{"compound": "PbGeSe3", "space_group": "P2/m", "method": "PET-OMat-S (machine-learned potential)", "remark": "doubtful: it includes the strain energy of another functional's geometry", "Ge2Se3–Pb2Se3 mixing energy (R-3m endmembers as reference) [meV per atom]": 73.34}